2H-AlN, aluminum-site gallium neighboring aluminum-site magnesium, charge 0, spin 1/2, about Cs symmetry, nucleus: N with 4 Al at 1.89 to 1.90 Å, 2.9 Å from the atom with the most spin, mean of 2 alike by HSE06 hybrid DFT -> a_iso(¹⁴N) 2.71 MHz, ¹⁴N anisotropic hyperfine constant b (A∥ = a + 2b) 3.06 MHz, ¹⁴N quadrupole coupling constant e²qQ/h 0.34 MHz, asymmetry parameter η 0.26, atomic spin population (Voronoi partitioning) 0.054 electrons, atomic s spin population ρs (PAW sphere) 0.002 electrons